## 2H-WSe$_{2}$ (No. 194), niobium-oxygen pair (NbW–OSe), polytype 2H, measured unit-cell dimensions, charge q = -1
DFT (r2SCAN) results
remark: such values missed their lab check, which had only other elements
initial-state Se 3d binding-energy shift from the perfect crystal (mean over 2 atoms 4.2 Å from the defect's centre): -0.35 eV
initial-state W 4f binding-energy shift from the perfect crystal (mean over 2 atoms 4.2 Å from the defect's centre): -0.43 eV

## zinc-blende ZnSe (No. 216), tin incorporated on the zinc sublattice (SnZn), charge state +2
DFT (r2SCAN) results
remark: such values missed their lab check, which had only other elements
initial-state Se 3d binding-energy shift from the perfect crystal (mean over 4 atoms 2.6 Å from the defect's centre): 1.43 eV
initial-state Zn 2p binding-energy shift from the perfect crystal (mean over 11 atoms 4.1 Å from the defect's centre): 0.76 eV